Compound & Symmetry & System & Theory & Surface energy [J/m²] \\
\hline
RbYTeSe & R3m, No. 160 & (10-11) slab & r²SCAN & 0.44 \\